## Ba$_2$PdAu$_7$ (P$\bar{4}$m2, #115)
DFT-r2SCAN results
absolute value of eQV_zz/h at the palladium nucleus: 53.5 MHz
highest pure quadrupole resonance frequency of palladium: 16.1 MHz